PBEsol with a finer k-mesh on r2SCAN+rVV10 geometries gives a shorted capacitor of polar (Pca21) Hf0.5Zr0.5O2 (001) between W(110) electrodes (8 cation planes thick, ordered alloy, bcc W strained to fit the film, abrupt single-domain model, polarization counted from cubic fluorite, with 1/6 O removed for each outermost cation at its top interface, at the bottom electrode) (remark: the same calculation in r2SCAN+rVV10 missed its lab check; includes any change in the interface's bonding) a switching-induced shift of the electron injection barrier (P away from minus toward the electrode) of -0.25 eV.